{"compound": "Rh2CoPtAl4", "space_group": "R-3m", "system": "+2% biaxial strain in the (0001) plane", "method": "HISS", "net magnetic moment μ [μB/atom]": 0.2}
{"compound": "Ca₂Co₂Cu", "space_group": "#71", "method": "GGA-PBEsol", "net magnetic moment μ [μB/atom]": 0.3}
{"compound": "TiCr₂MnO₈", "space_group": "#8", "method": "GGA-PBEsol", "net magnetic moment μ [μB/atom]": 0.6}
{"compound": "lanthanum chromate(V)", "space_group": "#15", "system": "with the lattice vectors of LaMoO₄", "method": "GGA-PBEsol", "net magnetic moment μ [μB/atom]": 0.2}